Simulation summary

V2OF4 (C2/c) by r2SCAN+U → average phonon frequency of the V atoms 304 cm^-1, average phonon frequency of the O atoms 390 cm^-1, average phonon frequency of the F atoms 307 cm^-1
orthorhombic Na₂Ge₂S₅ (Cmcm) by r²SCAN → average phonon frequency of the Na atoms 108 cm^-1, average phonon frequency of the Ge atoms 210 cm^-1, average phonon frequency of the S atoms 234 cm^-1